formula, symmetry, system, theory, remark, result
Mg-substituted polar orthorhombic ZrO₂ with Mg on 9.38% of cation sites and 4.69% of the O sites vacant to compensate it, -, "stress-free, single Zr₂₉Mg₃O₆₁ special quasirandom structure, collective polarization reversal through the nonpolar tetragonal intermediate", r2SCAN+rVV10, a more distorted form of the stress-free polar phase is lower, cell volume per cation at the saddle point 33.60 Å3; computed electronic band gap (at the transition state) 4.04 eV
polar o-phase (Pca21) HfO₂ (010) film with 6 layers of metal ions and vacuum on both sides, -, "c-axis polarization, substitution of 2 F for one O on both sides of the slab (1 per side, cell area 26 Å²)", r2SCAN+rVV10, not checked against measurements, "ECN of cation layer 1 from each surface, averaged over the two sides 5.8; ECN of cation layer 2 from each surface, averaged over the two sides 6.8; ECN of cation layer 3 from each surface, averaged over the two sides 6.85"
"Be-doped, O-deficient anatase TiO₂ (1 Be_Ti + 1 V_O in 8 f.u.)", -, "most stable configuration found, fully relaxed cell, P1 symmetry, ideal anatase axes with a ≤ b", PBEsol, "not checked against measurements; an anion lies between two sites, so this means little; includes local shifts around the defects", average polar displacement of Ti along a 0.009 Å; mean Ti polar displacement along the b axis 0.029 Å; mean polar off-centring of titanium along the c axis 0.062 Å; point-charge polarization with formal ionic charges 14.3 μC/cm2
diamond cubic Si, Fd-3m, "Al on Si's site next to B on Si's site, charge -1, spin 1/2, about C3v symmetry, nucleus: Si with 3 Si at 2.34 to 2.37 Å and 1 Al at 2.46 Å, 3.99 Å from the atom with the most spin, mean of 3 alike", HSE06, probably depends on the cell's size; the isotropic part lacks core polarization, isotropic hyperfine interaction with the ²⁹Si nucleus -3.14 MHz; ²⁹Si dipolar hyperfine coupling T (A∥ = a_iso + 2T) -2.53 MHz
polar o-phase (Pca21) Hf₀.₅Zr₀.₅O₂ (011) film with 8 layers of metal ions and vacuum on both sides, -, "polar along c, Hf and Zr ordered in alternate layers, after adsorption of 5 H₂O on each face of the 37 Å² cell", r2SCAN+rVV10, not checked against measurements; some molecules are loosely bound and turn easily; sensitive to the arrangement of H; the k-mesh can miss a band edge, ionization energy at the positive polar face 4.32 eV; IP (P⁻ surface) 7.08 eV; electron affinity χ of the positively poled surface 1.19 eV; electron affinity (negative polarization face) 3.95 eV; computed electronic band gap (counting any surface states) 3.13 eV
beta-trisilicon tetranitride, -, "point defect Cr_Si, overall spin moment 2 μB when the defect charge is 0, 3 μB when it is -1", DD-r2SCAN, "from an extrapolated curve; such barriers missed their lab check, and real ones can be far lower", classical barrier for hole capture at charge state -1 (configuration-coordinate diagram) 1.08 eV
gaseous AlH2(NH2), -, name: amidodihydridoaluminium, PBE0-D3(BJ)//ωB97X-D3(BJ), not checked against measurements, adiabatic IP 9.35 eV
W(110) (clean surface), -, "O atom (bonded to C, and to 2 W of the surface) of intact adsorbed CO2, adsorbed at a surface density of 0.88 × 10¹⁴ per cm²", r2SCAN+rVV10, "at best metastable, as a reacted form is lower", r(O-C) 1.39 Å; min. O-W bond length (to surface) 2.11 Å; maximum O–W bond distance to the substrate 2.26 Å; height h above the top non-H atom of the adsorbate-free slab 1.7 Å
second intermediate in the aqueous oxidation of the In-As bond of In(OH)2(H2O)-AsH2 (a cluster model of InAs) by H2O2 with H3O⁺, -, "3 further explicit waters, etchant at 1 mol/L, its parts already together, multistep oxidation; at this point: with the bond whole and no new group other than water on the metal after the oxidant has split", B3LYP-D4/C-PCM, -, In–As(leaving group) distance 2.664 Å
a stack of HfO2/SiO2 on Si0.75Ge0.25(001) strained to Si, -, "interface 1, the upper (001) face of Si0.75Ge0.25 against SiO2", HSE06, one small model of the interface; the alloy is an ordered stand-in; this method missed its lab check, "valence band discontinuity, Ev(Si₀.₇₅Ge₀.₂₅) − Ev(amorphous SiO₂) 4.21 eV; electron barrier height from the Si₀.₇₅Ge₀.₂₅ CBM to the amorphous SiO₂ CBM 2.34 eV"
amorphous SiO2 with 4.1 OH per nm², -, "Si atom (in C3H7Cl2Si; bonded to C and 2 Cl, and to O of the surface) of the adsorbed product of the step O-H* + Si(nPr)Cl3 → O-Si(nPr)Cl2* + HCl, coverage 0.69 per nm²", PBEsol ΔSCF on r2SCAN+rVV10 geometries, "its lab check passed, but had no case like this; one small patch, and a learned potential made the glass; the surface is metastable, as it has a lower form; the product may have lower forms", "Si 2p3/2 core-level binding energy (CLBE, from the surface's pre-adsorption vacuum level, aligned to one measured peak) 108.28 eV; Si 2p3/2 binding energy shift relative to the substrate peak -0.31 eV"
clean NiAl(110) surface, -, "Cl atom (bonded to Al and Ni of the surface) of reacted PCl3 (split into P (on Al and Ni) and 3 × Cl (on Al and Ni)), adsorbed at a surface density of 1.08 × 10¹⁴ per cm²", RPBE ΔSCF on r2SCAN+rVV10 geometries, "its lab check passed, but had no case like this; other products may be lower", "Cl 2p3/2 binding energy (referenced to the Fermi level, calibrated to one measured line) 198.50 eV"
Ti substituting for one Si atom at a depth of 1.9 Å in Co/Si-terminated CoSi₂(110), -, -, rev-vdW-DF2, -, vertical position of Ti above the clean surface's outermost atoms -1.82 Å; off-site displacement of Ti 0.05 Å; d_min(Ti–Co) 2.30 Å; d_min(Ti–Si) 2.68 Å; Bader effective charge of Ti 1.25 e; largest shift in a host atom's position 0.10 Å
wurtzite GaN with Lu on 8.33% of the cation sites, -, "(0001) film at +2% biaxial strain, one quasi-random Ga44Lu4N48 cell, uniform polarization reversal through the layered hexagonal structure", HSE06 on r2SCAN+rVV10 geometries, -, computed electronic band gap (at the transition state) 2.79 eV
pair of neutral Br and Pt atoms in vacuum, -, "energy: CM frame, scattering: classical, potential: repulsive part, state: lowest found", scalar-relativistic Hartree-Fock, not checked against measurements, diffusion cross section at 100 eV 4.91 Å²; diffusion cross section at 300 eV 3.23 Å²; diffusion cross section at 1000 eV 1.85 Å²; diffusion cross section at 3000 eV 1.02 Å²
CH₃OH* → CH₂OH* + H* on Mo(110) precovered with 7.1 F/nm², -, 1.12 nm² surface supercell, RPBE//rev-vdW-DF2, "the barrier may be too high, as the path starts above the reactants' lowest state; the layer rearranges into a higher form than its reference, and a lower one may exist", "barrier height from the adsorbed reactant to the transition state 1.13 eV; transition-state destabilization relative to the clean surface, both energies referenced to the gas (positive = less stable) 0.38 eV"
pair of neutral Be and As atoms in vacuum, -, "different orbitals for different spins, lowest state found", scalar-relativistic r2SCAN, -, ⟨S²⟩ at 0.35 Å 0.75; ⟨S²⟩ at 0.4 Å 0.75; ⟨S²⟩ at 0.45 Å 0.75; ⟨S²⟩ at 0.5 Å 0.76; ⟨S²⟩ at 0.6 Å 0.76; ⟨S²⟩ at 0.7 Å 0.76
substitutional Al on an Ga site near the amorphous SiO₂/amorphous InGaZnO₄ interface, -, 0.3 angstroms inside the InGaZnO₄ (amorphous) from interface 1, HISS, one site in one model; shallow levels aren't counted, stable charge state q for any EF in the a-InGaZnO₄ gap 0.00 e
"metal–ferroelectric–metal stack (P4mm KNbO₃ (001) film, VN (001) electrodes, short-circuited)", -, "17 cation planes thick, ending in KO, rock-salt VN strained to fit the film, abrupt single-domain model, polarity named as it started", LDA on r2SCAN+rVV10 geometries, "not checked against measurements; the film lost most of its polarization as it relaxed; carriers spilled into the film in r2SCAN+rVV10, so barriers and fields reflect a pinned band edge, not the interface; rough, as the potential in the film isn't linear", electric field across the film thickness (negative when opposing the polarisation) -0.1 MV/cm
otherwise H-covered 3C-SiC(001)-2×1, -, "reaction C2H2(g) → C2H2* (addition to dangling bonds; one C atom bonds to each site) at the two atoms of one dimer (bare Si and bare Si), surface cell area 1.52 nm²", transition-state theory on rev-vdW-DF2//r2SCAN+rVV10, r2SCAN+rVV10 missed its lab check on barriers; a barrierless path may exist; its electronic state is in doubt; the saddle may be that of another motion, "lg(r/s⁻¹) per free surface site, gas → TS, 1 Torr, 1600 °C 4.5"
clean GaAs(001) β2(2×4), -, "reaction Zn(CH3)2(g) → ZnCH3* + CH3* (dissociative adsorption; ZnCH3 goes to the As atom and CH3 to the Ga atom) at a threefold atom at the trench's edge and the dimer atom that it bears (bare Ga and bare As), surface cell area 2.55 nm²", r2SCAN+rVV10, this method missed its lab check on barriers; no saddle was found; the barrier from the intact adsorbed state is unknown, activation energy from the start of the reaction path 0.00 eV
CH₃CCH on N/Ti-terminated TiN(100), -, -, r2SCAN+rVV10//rev-vdW-DF2, the same calculation in rev-vdW-DF2 missed its lab check, adsorbate binding energy (negative = attractive) -0.77 eV; formation energy relative to CH₄(g) and H₂(g) 4.54 eV
rhombohedral perovskite lanthanum aluminium oxide, -, "V_O-V_O pair, global-minimum configuration found for each charge state", DD-r2SCAN, "rough, as the host's stress is far from linear; a doubtful electronic state; not checked against measurements", "lowest principal value of the elastic dipole tensor for q = +2, EF = E_VBM (positive = expansive) -3.3 eV; elastic dipole tensor, middle principal component, q = +2, EF at VBM, positive if the defect expands the lattice 0.4 eV; maximum eigenvalue of the elastic dipole tensor Pij for q = +2 and EF = E_VBM (positive = expansive) 2.0 eV"
SiO2 on Si(110), -, O atom (bonded to 2 Si at 1.59 to 1.72 Å with an angle of 130°; 2.3 Å from the defect's centre; 1.2 Å into the amorphous SiO2 from the interface) at interstitial H (charge -1; 0.1 Å into the Si from the interface) in a stack, PBEsol ΔSCF on HSE06 geometries, atoms' shifts narrowly missed their lab check; one small model of the interface, defect-induced shift in the O 1s binding energy of the same atom -1.14 eV; initial-state contribution to the O 1s core-level shift relative to the same atom without the defect -1.09 eV; contribution of final-state screening to the oxygen 1s XPS shift compared with the same atom without the defect -0.05 eV